With PBE, we obtain for Ti2MoWCN in Imm2 (+0.5% biaxial strain in the (001) plane) a distance from carbon to the furthest atom in its first coordination sphere of 2.150 Å and a lattice strain Δd/d_0 of the (001) planes of -0.481 %.

Calculations on Si4CGe3 in #38 (under uniaxial strain of -1% in the [010] direction) with PBEsol yield a distance from carbon to the furthest atom in its first coordination sphere of 2.122 Å and an average transverse strain of 0.259 %.

Calculations on HfTiC2 in #12 (biaxial ε_∥ = +3.6%, (100) plane) with r2SCAN yield a distance from carbon to the furthest atom in its first coordination sphere of 2.366 Å and a lattice strain Δd/d_0 of the (100) planes of -1.869 %.

With LDA, we obtain for TaNb3C2N2 in #8 (under uniaxial strain of -2% in the [010] direction) a distance from carbon to the furthest atom in its first coordination sphere of 2.158 Å and an average transverse strain of 0.774 %.

With PBEsol, we obtain for CrTiCN in Cm (at 3 GPa) a distance from carbon to the furthest atom in its first coordination sphere of 2.104 Å and a volume strain ε_V of -1.060 %.

With PBEsol, we obtain for Si7C3 in #44 (at 4 GPa) a distance from carbon to the furthest atom in its first coordination sphere of 1.954 Å and a volume strain ε_V of -2.932 %.

With PBEsol, we obtain for Ta2TiC3 in C2/m (-3% uniaxial strain along [100]) a distance from carbon to the furthest atom in its first coordination sphere of 2.236 Å and an average transverse strain of 0.586 %.

Calculations on AgAlB4C4 in #10 (under uniaxial strain of -1% in the [001] direction) with PBE yield a distance from carbon to the furthest atom in its first coordination sphere of 1.646 Å and an average transverse strain of 0.221 %.

With r2SCAN, we obtain for Ti3CN2 in #71 (biaxial ε_∥ = -1.2%, (010) plane) a distance from carbon to the furthest atom in its first coordination sphere of 2.142 Å and a lattice strain Δd/d_0 of the (010) planes of 0.530 %.

With PBEsol, we obtain for YRe2SiC in #63 (under uniaxial strain of +0.75% in the [100] direction) a distance from carbon to the furthest atom in its first coordination sphere of 1.930 Å and an average transverse strain of -0.231 %.

Calculations on Hf2Ti3SiCN3 in #44 (at 6 GPa) with PBEsol yield a distance from carbon to the furthest atom in its first coordination sphere of 2.239 Å and a volume strain ε_V of -3.911 %.

With PBE, we obtain for Ti4CN3 in #65 (biaxial ε_∥ = -1%, (100) plane) a distance from carbon to the furthest atom in its first coordination sphere of 2.118 Å and a lattice strain Δd/d_0 of the (100) planes of 0.570 %.

Calculations on GeSiCSn in Pmn21 (+1% uniaxial strain along [001]) with PBEsol yield a distance from carbon to the furthest atom in its first coordination sphere of 1.881 Å and an average transverse strain of -0.288 %.

With r2SCAN, we obtain for VTa2NbC4 in #25 (under uniaxial strain of -2.25% in the [100] direction) a distance from carbon to the furthest atom in its first coordination sphere of 2.235 Å and an average transverse strain of 0.549 %.

With PBE, we obtain for BC2N in P2221 a distance from carbon to the furthest atom in its first coordination sphere of 1.578 Å.

With r2SCAN, we obtain for Si7C in #12 (biaxial ε_∥ = +2.25%, (001) plane) a distance from carbon to the furthest atom in its first coordination sphere of 2.159 Å and a lattice strain Δd/d_0 of the (001) planes of -0.999 %.